Calculated properties

Formula & Functional & Remark & Hole barrier [eV] \\
\hline
a-Ta$_{0.6}$Si$_{0.4}$O$_{2.3}$ on 4H-SiC & r2SCAN with hybrid band edges & a learned potential made the glass & 2.39 \\
a-Al$_{0.7}$Ga$_{0.3}$O$_{1.5}$ on GaN & r2SCAN with hybrid band edges & a learned potential made the glass & 1.31 \\
a-Y$_{0.9}$In$_{0.1}$O$_{1.5}$ on 4H-SiC & r2SCAN with hybrid band edges & a learned potential made the glass & 2.07 \\
ZrGe$_2$(010) (Cmcm)/Pb$_2$ZrTiO$_6$(110) (I4mm) [perovskite (100)] & r2SCAN+rVV10 with HSE06 band edges & this method failed a lab check: a barrier's change between two metals on one substrate & 3.07 \\